Simulation summary

## C$_{10}$H$_{6}$Te$_{2}$ (P-1), -3.6% (001) biaxial strain, out-of-plane dimension fixed
M06-HF results
calculated band gap: 7.79 eV